With DFT (r2SCAN), we obtain for Co diffusion along the Σ13 (431)[-111] symmetric tilt grain boundary in fcc Cu (remark: this method missed its lab check; may depend on the cell's width) a migration barrier of the Co interstitial or interstitialcy (along [-111]) of 1.36 eV and a migration barrier of the Co interstitial or interstitialcy (along [2-57]) of 1.36 eV.